Simulation summary

PtTl2 in I4/mcm, no. 140 was studied in r2SCAN, where its interband ε_2 at 3 eV equals 12 and its interband ε_2 at 5 eV equals 6.1.